formula  space group  system  functional  remark  result  measured
AuPd  P3m1  -  PBEsol  -  V/N 16 Å3/atom  -
Al$_6$AsN$_5$  P31m  -  LDA  -  V/N 12 Å3/atom  -
As$_2$O$_3$  R3m  -  HSE06+D3  -  calculated bandgap energy 4.5 eV  As2O3 (monoclinic, P21/c): band gap = 4.0 eV
Sr$_2$CoO$_2$Cl$_2$  I4/mmm  -  BLYP  -  V/N 19 Å3/atom  -
RhCu  P4/mmm  -  LDA  -  ⟨ρλ⟩ (orientational average) 4.319 10⁻¹⁶ Ω m²; in-plane ρλ product 3.937 10⁻¹⁶ Ω m²; c-axis resistivity–mean free path product 5.363 10⁻¹⁶ Ω m²  -
SrMgZn$_2$Ga$_2$  P$\bar{3}$m1  -  r2SCAN+SOC  -  V/N 21 Å3/atom  -
NaCl2F  P4/mmm  -  PET-MAD-S 1.6+D3(BJ) (machine-learned potential)  doubtful: the cell is unstable against strain in DFT  elastic constant C$_{11}$ 68.52 GPa; elastic constant C$_{12}$ 3.93 GPa; elastic constant C$_{13}$ 4.32 GPa; elastic constant C$_{33}$ 115.6 GPa; elastic constant C$_{44}$ -5.67 GPa  -
NaLaRuH6  F-43m  +6.75% shear strain between [001] and [110]  LAK  -  energy difference ΔE with respect to the unstrained lattice 5.232 meV/atom; τ 2.235 GPa  -